formula	space group	theory	formation energy per atom [eV per atom]
SnGe2Si	Cm	GGA-PBE	0.07